## W2IrCu intermetallic (space group No. 25)
PBEsol results
Poisson's ratio (Hill): 0.326
speed of sound (longitudinal, polycrystalline): 5.076 km/s
transverse acoustic velocity v_T in polycrystalline form: 2.581 km/s
Debye temperature derived from elastic moduli: 355.7 K

## antiperovskite SnSr3O
PBEsol results
Poisson's ratio (Hill): 0.183
speed of sound (longitudinal, polycrystalline): 4.506 km/s
transverse acoustic velocity v_T in polycrystalline form: 2.806 km/s
Debye temperature derived from elastic moduli: 308.7 K

## ordered Ta0.5Nb0.5Mo (space group No. 10)
PBEsol results
Poisson's ratio (Hill): 0.343
speed of sound (longitudinal, polycrystalline): 5.436 km/s
transverse acoustic velocity v_T in polycrystalline form: 2.660 km/s
Debye temperature derived from elastic moduli: 350.8 K

## ordered In0.25Al0.75As (space group No. 215)
PBEsol results
Poisson's ratio (Hill): 0.278
empirically predicted hardness H_V: 5.357 GPa
speed of sound (longitudinal, polycrystalline): 5.197 km/s
transverse acoustic velocity v_T in polycrystalline form: 2.884 km/s
Debye temperature derived from elastic moduli: 331.0 K